Formula & Symmetry & System & Method & Remark & ΔE$_{sub}$ [eV] \\
\hline
GdV2O4 & I41/amd & Ta substituting for Gd, 1 in 4 & HSE06 hybrid DFT & not the ground state & 4.36 \\
SnPbMgS$_3$ & P3m1 & Al$_{Sn}$, 1 in 4 & DFT-LDA & - & -0.32 \\
Ti3TaC2 & P63/mmc & P substituting for C, 1 in 16 & HSE06 hybrid DFT & - & 1.36 \\
In$_8$PAs$_7$ & Pmm2 & Se$_{As}$ (site 5 of 5), 1 in 14 & r2SCAN meta-GGA & - & 0.11 \\